DFT results

rhombohedral ordered Sc0.5Al0.5N in R3m was studied in PBE, where its volume equals 12.6 Å^3/atom.